First-principles data

Calculations on a P vacancy near the interface of HfO2 on In-terminated InP(001) (4.9 Å into the InP from interface 2, the lower cation-terminated (001) face of InP against HfO2, at a site bonded to 4 In) with HSE06 (remark: one site in one model; one charge is only metastable; this method missed its lab check) yield a -1/-2 CTL relative to the InP VBM of 1.66 eV, an E_CBM(InP) − ε(-1/-2) of -0.34 eV, a (-1/-2) charge transition level above the VBM of amorphous HfO2 of 3.18 eV and an E_CBM(a-HfO2) − ε(-1/-2) of 2.37 eV.